Simulation summary

| formula | system | theory | remark | result |
|---|---|---|---|---|
| germanium (100) surface in the 2×1 reconstruction with one fluorine atom at each end of every dimer | etch step (*Ge)2(*GeF)GeF + H2O(g) → (*Ge)2GeF(OH) + *GeHF (H2O breaking the Ge-Ge dimer bond), 1.28 nm² surface cell | transition-state theory on r²SCAN+rVV10 | this method missed its lab check on barriers | log10 of the rate of crossing the barrier in s⁻¹ (from the gas at 1 Torr, per free site, 250 °C) 2.1; log10 of the rate of crossing the barrier in s⁻¹ (from the gas at 1 Torr, per free site, 600 °C) 2.3; log10 of the rate constant of crossing the barrier in s⁻¹ (from the adsorbed state, 25 °C) 0.7; log10 of the rate constant of crossing the barrier in s⁻¹ (from the adsorbed state, 250 °C) 5.7; log10 of the rate constant of crossing the barrier in s⁻¹ (from the adsorbed state, 600 °C) 8.4 |
| clean GaN(10-10) surface | etch step NF3(g) → 3 F (each on 1 Ga) + N (on 1 N), which frees N2, with the surface's Ga-N formed, and Ga-N and Ga-N parted (NF3 breaking its N-F bond), 0.99 nm² surface cell | transition-state theory on HSE06-D3(BJ)//r²SCAN+rVV10 | not checked against measurements | log10 of the rate of crossing the barrier in s⁻¹ (from the gas at 1 Torr, per free site, 25 °C) 0.2; log10 of the rate of crossing the barrier in s⁻¹ (from the gas at 1 Torr, per free site, 250 °C) 1.1; log10 of the rate of crossing the barrier in s⁻¹ (from the gas at 1 Torr, per free site, 600 °C) 1.9; log10 of the rate constant of crossing the barrier in s⁻¹ (from the adsorbed state, 25 °C) 6.7; log10 of the rate constant of crossing the barrier in s⁻¹ (from the adsorbed state, 250 °C) 9.4; log10 of the rate constant of crossing the barrier in s⁻¹ (from the adsorbed state, 600 °C) 11.0 |
| Si(111) surface with its remaining dangling bonds terminated by H | reaction Si3H8(g) → Si2H5* + SiH3* (dissociative adsorption) at two neighbouring top atoms (bare Si and bare Si), 1.15 nm² surface cell | transition-state theory on HSE06-D3(BJ)//r²SCAN+rVV10 | r2SCAN+rVV10 missed its lab check on barriers; a lower path may exist | log10 of the rate of crossing the barrier in s⁻¹ (from the gas at 1 Torr, per free site, 400 °C) 1.2; log10 of the rate of crossing the barrier in s⁻¹ (from the gas at 1 Torr, per free site, 600 °C) 1.2; log10 of the rate of crossing the barrier in s⁻¹ (from the gas at 1 Torr, per free site, 800 °C) 1.3; log10 of the rate of crossing the barrier in s⁻¹ (from the gas at 1 Torr, per free site, 1000 °C) 1.4; log10 of the rate constant of crossing the barrier in s⁻¹ (from the adsorbed state, 400 °C) 8.5; log10 of the rate constant of crossing the barrier in s⁻¹ (from the adsorbed state, 600 °C) 9.4 |
| clean GaP(110) | etch step PF3(g) → F (on 1 Ga) + PF2 (on 1 P) (PF3 breaking its P-F bond), 1.25 nm² surface cell | transition-state theory on rev-vdW-DF2//r²SCAN+rVV10 | not checked against measurements | log10 of the rate of crossing the barrier in s⁻¹ (from the gas at 1 Torr, per free site, 25 °C) -1.9; log10 of the rate of crossing the barrier in s⁻¹ (from the gas at 1 Torr, per free site, 250 °C) -0.7; log10 of the rate of crossing the barrier in s⁻¹ (from the gas at 1 Torr, per free site, 600 °C) 0.2; log10 of the rate constant of crossing the barrier in s⁻¹ (from the adsorbed state, 25 °C) 4.4; log10 of the rate constant of crossing the barrier in s⁻¹ (from the adsorbed state, 250 °C) 7.6; log10 of the rate constant of crossing the barrier in s⁻¹ (from the adsorbed state, 600 °C) 9.4 |
| otherwise clean (10-10)-oriented InN surface | reaction NH3(g) + H* → NH2* + H2(g) (exchange with a surface group; the molecule's H atom bonds to the surface group's H atom, and the rest of the molecule stays on the surface) at a surface In atom, 1.61 nm² surface cell | transition-state theory on rev-vdW-DF2//r²SCAN+rVV10 | not checked against measurements; a lower path may exist | log10 of the rate of crossing the barrier in s⁻¹ (from the gas at 1 Torr, per free site, 400 °C) 1.2; log10 of the rate of crossing the barrier in s⁻¹ (from the gas at 1 Torr, per free site, 550 °C) 1.6; log10 of the rate of crossing the barrier in s⁻¹ (from the gas at 1 Torr, per free site, 700 °C) 1.9; log10 of the rate constant of crossing the barrier in s⁻¹ (from the adsorbed state, 400 °C) 2.2; log10 of the rate constant of crossing the barrier in s⁻¹ (from the adsorbed state, 550 °C) 4.3; log10 of the rate constant of crossing the barrier in s⁻¹ (from the adsorbed state, 700 °C) 5.8 |
| GaAs(111)B-2×2 free of foreign adsorbates | reaction Si2H6(g) → SiH3* + SiH3* (dissociative adsorption) at two atoms of one trimer (bare As and bare As), 1.66 nm² surface cell | transition-state theory on RPBE//r²SCAN+rVV10 | r2SCAN+rVV10 missed its lab check on barriers | log10 of the rate of crossing the barrier in s⁻¹ (from the gas at 1 Torr, per free site, 400 °C) -12.6; log10 of the rate of crossing the barrier in s⁻¹ (from the gas at 1 Torr, per free site, 550 °C) -9.8; log10 of the rate of crossing the barrier in s⁻¹ (from the gas at 1 Torr, per free site, 700 °C) -7.8 |
| α-cristobalite SiO2(101) slab with 4.9 single Si–OH groups per square nanometer of surface | reaction Zr-O-H* + TiCl4 → Zr-O-TiCl3* + HCl (next cycle's ligand exchange; following O-H* + ZrCl4 → O-ZrCl3* + HCl and then O-ZrCl3* + H2O → O-ZrCl2(OH)* + HCl and then O-ZrCl2(OH)* + H2O → O-ZrCl(OH)2* + HCl and then O-ZrCl(OH)2* + H2O → O-Zr(OH)3* + HCl; the grafted Zr is bonded to one O and one OH of the surface), 1.63 nm² supercell | transition-state theory on rev-vdW-DF2//r²SCAN+rVV10 | r2SCAN+rVV10 missed its lab check on barriers; other bonds change too; the products lie above the transition state | log10 of the rate of crossing the barrier in s⁻¹ (from the gas at 1 Torr, per free site, 300 °C) 3.3; log10 of the rate of crossing the barrier in s⁻¹ (from the gas at 1 Torr, per free site, 400 °C) 3.0; log10 of the rate constant of crossing the barrier in s⁻¹ (from the adsorbed state, 100 °C) -0.8; log10 of the rate constant of crossing the barrier in s⁻¹ (from the adsorbed state, 200 °C) 2.0; log10 of the rate constant of crossing the barrier in s⁻¹ (from the adsorbed state, 300 °C) 3.8; log10 of the rate constant of crossing the barrier in s⁻¹ (from the adsorbed state, 400 °C) 5.1 |
| pristine (110) facet of rutile-phase SnO2 | etch step *SnF + HF(g) → *SnF-F + H (on 1 O) (HF splitting its H-F bond; once the site has reacted with 1 HF), 1.29 nm² surface cell | transition-state theory on rev-vdW-DF2//r²SCAN+rVV10 | not checked against measurements; a barrierless path may exist; a higher saddle may lie on the way; sensitive to the slab's thickness | log10 of the rate of crossing the barrier in s⁻¹ (from the gas at 1 Torr, per free site, 250 °C) 4.1; log10 of the rate of crossing the barrier in s⁻¹ (from the gas at 1 Torr, per free site, 600 °C) 3.4; log10 of the rate constant of crossing the barrier in s⁻¹ (from the adsorbed state, 25 °C) -0.4; log10 of the rate constant of crossing the barrier in s⁻¹ (from the adsorbed state, 250 °C) 5.3; log10 of the rate constant of crossing the barrier in s⁻¹ (from the adsorbed state, 600 °C) 8.3 |